Simulation summary

TaW2In (P4/nmm) / r2SCAN+rVV10 / net moment 0.00 μB per atom